{"compound": "gas-phase ligand exchange Ni(acac)2 + AlH(CH3)2 → NiH(acac) + Al(acac)(CH3)2", "system": "acac: acetylacetonate", "method": "ωB97X-D3(BJ)", "second reactant's reacting Al–H bond length [Å]": 1.59, "Mayer's bond order for the reacting aluminum-hydrogen bond in the second-listed reactant": 0.94, "Hirshfeld charge of the aluminum atom in the second reactant [e]": 0.55}